Cs6F2STe (Fm-3m, No. 225) / PBEsol (remark: doubtful: the cell and its end members may not have kept one structure) / mixing energy relative to Cs3TeF and Cs3SF in the Pm-3m structure 5.579 meV/atom